{"compound": "Heusler-type Mn3Si", "system": "(001) plane strained biaxially by +0.5%", "method": "PBEsol+DMFT", "maximum PM-phase persistent d-shell moment [Bohr magnetons]": 2.230, "maximum short-time (τ = 0) d-shell moment [Bohr magnetons]": 2.704}
{"compound": "Sc2OsNi", "space_group": "P4/mmm", "method": "PBEsol+DMFT", "maximum PM-phase persistent d-shell moment [Bohr magnetons]": 0.040, "maximum short-time (τ = 0) d-shell moment [Bohr magnetons]": 0.994, "ratio of the quasiparticle effective mass to the band mass": 1.076}
{"compound": "NbFe2Pd8", "space_group": "C2/m, No. 12", "method": "PBEsol+DMFT", "maximum PM-phase persistent d-shell moment [Bohr magnetons]": 2.842, "maximum short-time (τ = 0) d-shell moment [Bohr magnetons]": 2.965}
{"compound": "V2GaC", "space_group": "P63/mmc", "method": "PBEsol+DMFT", "maximum PM-phase persistent d-shell moment [Bohr magnetons]": 0.140, "maximum short-time (τ = 0) d-shell moment [Bohr magnetons]": 1.794, "ratio of the quasiparticle effective mass to the band mass": 1.212}